Simulation summary

When rutile TiO2 with 4 Sb for Ti and 1 Ti vacancy in 16 formula units (lowest arrangement found, stress-free, space group C2/m, the ideal rutile cell's axes a ≤ b, single domain at 0 K and fixed strain) is calculated with DFT (PBEsol) (remark: the same calculation in r2SCAN+rVV10 missed its lab check; the rutile cell can't hold a distortion that may lower it; a very soft mode makes the permittivity uncertain along one axis; functionals disagree over twofold along one direction; undoped rutile TiO2 comes out much too soft), the minimum principal static relative permittivity is 65.6, the intermediate principal value of the static permittivity tensor is 71.8 and the largest principal component of the total (electronic + ionic) static dielectric tensor is 600.

When a rutile-type TiO2–SnO2 superlattice with (101) interfaces (3 and 1 cation planes in turn, stress-free, space group Pc, the ideal rutile cell's axes, single domain at 0 K and fixed strain) is calculated with DFT (PBEsol) (remark: the same calculation in r2SCAN+rVV10 missed its lab check; the rutile cell can't hold a distortion that may lower it; functionals disagree on whether it's polar; the cell is polar, so this may be a frozen ferroelectric's response; undoped rutile TiO2 comes out much too soft), the minimum principal static relative permittivity is 43.8, the intermediate principal value of the static permittivity tensor is 72.4 and the largest principal component of the total (electronic + ionic) static dielectric tensor is 78.6.

We ran DFT-LDA on a (100) superlattice of anatase TiO2 and SiO2 (2 and 2 cation planes in turn, stress-free, space group P2/m, the ideal anatase cell's axes, single domain at 0 K and fixed strain) (remark: the same calculation in r2SCAN+rVV10 missed its lab check) and found that its minimum principal static relative permittivity is 11.1, its intermediate principal value of the static permittivity tensor is 14.6 and its largest principal component of the total (electronic + ionic) static dielectric tensor is 21.8.

When perovskite PbTiO3 ((111) film at +2% biaxial strain, space group Cm, pseudocubic axes a ≤ b ≤ c, single domain at 0 K and fixed strain) is calculated with DFT-LDA (remark: the same calculation in r2SCAN+rVV10 missed its lab check; the cell is polar, so this may be a frozen ferroelectric's response), the minimum principal static relative permittivity is 31.8, the intermediate principal value of the static permittivity tensor is 191 and the largest principal component of the total (electronic + ionic) static dielectric tensor is 405.

We ran DFT (PBEsol) on perovskite BaTiO3 with 1 Sr for Ba and 1 Zr for Ti in 8 formula units (one quasi-random cell, stress-free, space group R3m, pseudocubic axes a ≤ b ≤ c, single domain at 0 K and fixed strain) (remark: the same calculation in r2SCAN+rVV10 missed its lab check; the cell is polar, so this may be a frozen ferroelectric's response) and found that its minimum principal static relative permittivity is 34.6, its intermediate principal value of the static permittivity tensor is 54.6 and its largest principal component of the total (electronic + ionic) static dielectric tensor is 54.6.